Computed values

indium gallium zinc oxide (ZnInGaO4) (space group R3m, No. 160), Mn dopant on a Zn site (MnZn), ordered configuration, +3 charge state, 2 unpaired spins | HSE06 (remark: its small supercell probably lowers the symmetry) | on-site IFC of Mn (softest axis): 24.3 eV/Å² | on-site IFC of Mn (intermediate axis): 46.5 eV/Å² | on-site force constant of Mn along the stiffest direction: 46.6 eV/Å²